Simulation summary

Crystal & Space group & System & Theory & Result & lab value \\
\hline
AgAl & Pmmn & +2.4% biaxial strain in the (010) plane & PET-MAD-S 1.6 (machine-learned potential) & strain energy per atom 7.114 meV/atom; mean in-plane stress (negative in compression) 2.662 GPa & - \\
ordered Hf$_{0.5}$Ti$_{0.5}$O$_{2}$ & C2, monoclinic & -2% equibiaxial strain in (001) & GGA-PBEsol & calculated band gap 2.48 eV & Hf0.5Ti0.5O2 (orthorhombic, Pbcn): optical gap = 3.42 eV (film, as deposited, indirect allowed transition, XPS Hf:Ti 0.48:0.52, optical absorption) \\
ordered Si$_{0.5}$Ge$_{0.5}$ & R$\bar{3}$m, rhombohedral & -1% equibiaxial strain in (11$\bar{2}$0) & PBE0@PBE & calculated minimum vertical band gap 2.039 eV & - \\
aluminium nitride & P6$_{3}$/mmc, hexagonal & +1.5% [11$\bar{2}$0] uniaxial strain & GGA-PBEsol & average transverse strain -0.173 % & - \\
ordered CsCuCl$_{1.5}$Br$_{1.5}$ & Cm, monoclinic & +1.6% [010] uniaxial strain & GGA-PBEsol & unit cell dimension a 12.53 angstrom; cell length b 7.329 angstrom; c-axis lattice parameter 6.170 angstrom; mass density 4.334 g/cm^3; average nearest-neighbor distance 2.599 angstrom; distance from chlorine to the closest atom in its first coordination shell 2.271 angstrom & - \\
MnFe2 & Fmmm & +1.5% shear strain between [001] and [100] & LAK & density of states within about 0.2 eV of the Fermi energy 0.727 states/eV per atom; mean Fermi speed 3.985 10⁵ m/s; spin polarisation near the Fermi level -55.42 %; maximum site-projected spin moment 3.220 Bohr magnetons & - \\
ordered AuGa$_{0.25}$Al$_{1.75}$ & R3m, rhombohedral & - & MACE-MPA-0 (machine-learned potential) & lowest zone-center optical phonon frequency (negative if imaginary) 39.94 cm⁻¹ & - \\
BiVP2Br2 & P-6m2 & - & vdW-DF2 & density of states within about 0.2 eV of the Fermi energy 0.543 states/eV per atom & - \\
ε-Cu3Sn & Pmmn & -1.2% biaxial strain in the (001) plane & SevenNet-l3i5 (machine-learned potential) & strain energy per atom 1.270 meV/atom; mean in-plane stress (negative in compression) -1.190 GPa & - \\
HfZrSe4 & - & sheet, +1.6% biaxial strain in its plane & GGA-PBEsol & average nearest-neighbor distance 2.676 angstrom; thickness between the outermost atoms 3.106 angstrom; distance from selenium to the closest atom in its first coordination shell 2.670 angstrom; largest Se–ligand distance in the first coordination shell 2.691 angstrom & - \\
CaTiN$_{2}$ & P$\bar{6}$m2, hexagonal & at the lattice parameters of SrTiN$_{2}$ & GGA-PBE & calculated band gap 0.00 eV & - \\
cubic lead hafnium oxide & - & starting symmetry: Pmmm & GGA-PBE & enthalpy of formation -2.56 eV atom⁻¹ & - \\
SnGe3Se2Te2 & Pm & -3% biaxial strain in the (001) plane & DFT-LDA & strain energy per atom 18.26 meV/atom; mean in-plane stress (negative in compression) -4.029 GPa & - \\
ordered MoS$_{0.5}$Se$_{1.5}$ & P$\bar{3}$m1, trigonal & P$\bar{3}$m1 atomic arrangement with 20% mixed pairs & PET-OMat-S+D3(BJ) (machine-learned potential) & total energy with respect to the P3m1-ordered phase -0.274 meV/atom & - \\
RhCo & R$\bar{3}$m, rhombohedral & at a pressure of 1.5 GPa & GGA-PBEsol & relative volume change -0.601 % & - \\
wurtzite magnesium telluride & - & biaxially strained by +4.5% in the (10$\bar{1}$0) plane, cell otherwise fixed & GW (G₀W₀@PBE) & calculated band gap 3.14 eV & unstrained MgTe (β, wurtzite, P63mc): band gap = 3.49 eV (direct) \\
TiNiSi$_{4}$ & Amm2, orthorhombic & - & SevenNet-l3i5 (machine-learned potential) & cell volume per atom 13.4 A^3/atom & - \\
In4SSe5 & - & sheet & HSE06@PBE & calculated band gap 1.04 eV & - \\
ordered Si$_{0.375}$Ge$_{0.625}$ & P$\bar{4}$3m, cubic & - & PET-OMAD-S (machine-learned potential) & shear modulus (VRH average) 44.56 GPa; aggregate Young's modulus Y (VRH) 110.8 GPa; C11 114.5 GPa; C12 50.40 GPa; C44 55.54 GPa; polycrystalline Poisson's ratio ν (Hill average) 0.243 & - \\
monteponite (cadmium(II) oxide) & - & - & PBE+D3(BJ) & density of states within about 0.2 eV of the Fermi energy 0.043 states/eV per atom; shear modulus (VRH average) 47.37 GPa; aggregate Young's modulus Y (VRH) 127.3 GPa; energy difference ΔE with respect to the zincblende phase -71.73 meV/atom; polycrystalline Poisson's ratio ν (Hill average) 0.344; longitudinal acoustic velocity (polycrystalline average) 4.982 km/s & - \\
MnAu$_{2}$ & I4/mmm, tetragonal & +0.8% equibiaxial strain in (001) & GGA-PBEsol & ε$_{⊥}$ (normal to the (001) plane) -1.030 % & - \\
Cd$_{6}$S$_{2}$SeTe$_{3}$ & Cm, monoclinic & - & HSE06@PBE & calculated minimum vertical band gap 1.354 eV & - \\
LaBiAl$_{2}$O$_{6}$ & P$\bar{3}$m1, trigonal & - & r²SCAN & cell volume per atom 13.2 A^3/atom & - \\
anti-Ruddlesden-Popper Ca$_{4}$Sb$_{2}$O & I4/mmm, tetragonal & -1% equibiaxial strain in (001) & r²SCAN & strain energy per atom 2.102 meV/atom; mean in-plane stress (negative in compression) -1.256 GPa & - \\